Computed values

At the GGA-PBEsol level, RuLaP [P4/nmm, No. 129] shows an elastic constant C33 of 28.02 GPa, an elastic constant C44 of 31.67 GPa, a Poisson's ratio (Hill average) of 0.187, a longitudinal speed of sound in a polycrystal of 3.950 km/s, a transverse speed of sound in a polycrystal of 2.450 km/s and an elastic Debye temperature of 292.3 K. According to GGA-PBEsol, Al8La3Ba [P3m1, No. 156] has an elastic constant C33 of 87.47 GPa, an elastic constant C44 of 31.47 GPa, a Poisson's ratio (Hill average) of 0.269, a longitudinal speed of sound in a polycrystal of 4.823 km/s, a transverse speed of sound in a polycrystal of 2.712 km/s and an elastic Debye temperature of 318.2 K.